Simulation summary

MgZnO2 (Pmc21) with Sn on 6.25% of the Mg sites (1.3×10²¹ cm⁻³) (ordered alloy, periodic array of neutral dopants, at the undoped r2SCAN lattice, no spin-orbit coupling) was studied in HSE06 on r2SCAN geometries (remark: not checked against measurements), where its calculated E_g (undoped host) equals 3.844 eV and its calculated eigenvalue gap between occupied and empty bands of the doped system on the k-mesh used equals 2.364 eV. Within DFT-r2SCAN, Bi-doped 4H-SiC (P6₃mc, 1.56% of C sites substituted, 7.6×10²⁰ cm⁻³) (uncharged dopants in a regular array, each on a hexagonal site next to 4 silicon atoms, r2SCAN lattice as before doping, 3m symmetry at the dopant, SOC ignored) (remark: not checked against measurements) is found to have a calculated E_g (undoped host) of 2.605 eV.